ordered In₀.₈Ga₀.₂Sb in No. 8 (biaxially strained by +2.4% in the (001) plane, cell otherwise fixed) was studied in SevenNet-l3i5 (machine-learned potential), where its energy difference ΔE with respect to the unstrained lattice equals 9.732 meV atom⁻¹ and its avg. in-plane stress (+ = tension) equals 1.766 GPa.
ordered Ge₀.₅Si₀.₅O₂ in No. 65 (+1.6% (001) biaxial strain) was studied in vdW-DF2, where its energy difference ΔE with respect to the unstrained lattice equals 4.537 meV atom⁻¹ and its avg. in-plane stress (+ = tension) equals 4.424 GPa.
NaBaZrBiO₆ in No. 129 (uniaxially strained by -1% along [110]) was studied in MACE-MPA-0 (machine-learned potential), where its energy difference ΔE with respect to the unstrained lattice equals 1.204 meV atom⁻¹ and its longitudinal stress in uniaxial tension (+) or compression (−) equals -2.577 GPa.
Rb₂SnF₆ in No. 147 (applied [0001]–[11̄00] shear of +5.4%) was studied in DFT (LDA), where its energy difference ΔE with respect to the unstrained lattice equals 2.923 meV atom⁻¹ and its tangential stress equals 1.036 GPa.